DFT-PBEsol predicts that monoclinic K₂CaIBr₃ (Cm, monoclinic) (+3% [010] uniaxial strain) has an ε(0) of 8.0.